{"formula": "tetragonal AgCd2AlS4(100) surface", "sg": "#121", "case": "5.7 Å film", "xc": "PBEsol", "CBM depth below vacuum [eV]": 4.59}
{"formula": "rhombohedral RbLi2BiCl6(11-20) surface", "sg": "#148", "case": "9.9 Å film", "xc": "vdW-DF-cx", "CBM depth below vacuum [eV]": 3.96}
{"formula": "orthorhombic UO3(100) surface", "sg": "#19", "case": "13.0 Å film", "xc": "r2SCAN+SOC", "CBM depth below vacuum [eV]": 5.25}
{"formula": "tetragonal Cs5HBr4(001) surface", "sg": "#139", "case": "17.6 Å film", "xc": "PBEsol", "CBM depth below vacuum [eV]": 1.11}
{"formula": "α-PbO2(010) surface", "sg": "#60", "case": "14.8 Å film", "xc": "r2SCAN+rVV10", "CBM depth below vacuum [eV]": 7.23}
{"formula": "orthorhombic Ag2GeTe3(100) surface", "sg": "#44", "case": "8.9 Å film", "xc": "r2SCAN+SOC", "CBM depth below vacuum [eV]": 4.48}
{"formula": "monoclinic PtGaS(100) surface", "sg": "#4", "case": "11.0 Å film", "xc": "r2SCAN", "CBM depth below vacuum [eV]": 5.01}
{"formula": "monoclinic TbH2O2Cl(010) surface", "sg": "#11", "case": "3.6 Å film", "xc": "HLE17", "remark": "not the ground state; doubtful: the cells may differ in a second way, such as a distortion that only some of them made, so their differences needn't come from the stated change", "CBM depth below vacuum [eV]": 6.91}
{"formula": "GdTlSe2", "sg": "R-3m", "case": "(11-20) surface, 6.2 Å film", "xc": "PBEsol", "CBM depth below vacuum [eV]": 3.81}
{"formula": "AgBi2Se3Cl", "sg": "P21/m", "case": "(010) surface, 6.1 Å film", "xc": "LDA", "CBM depth below vacuum [eV]": 4.40}
{"formula": "orthorhombic Sr3SiO(001) surface", "sg": "#62", "case": "7.0 Å film", "xc": "PBEsol", "CBM depth below vacuum [eV]": 1.80}
{"formula": "orthorhombic SnGe2Se2Te(110) surface", "sg": "#36", "case": "5.7 Å film", "xc": "HSE06", "CBM depth below vacuum [eV]": 3.35}